Computed values

Task: estimate the HSE06@PBE result for ordered AlTa₀.₅Nb₀.₅O₄ [Cm, monoclinic] (+3.6% biaxial strain parallel to (001)).
Answer: calculated smallest direct gap 5.796 eV

Task: estimate the PET-OMAD-S (machine-learned potential) result for HfO₄Si [P-6m2, hexagonal] (-3% biaxial strain parallel to (0001)).
Answer: elastic strain energy 16.79 meV per atom and avg. in-plane stress (+ = tension) -3.860 GPa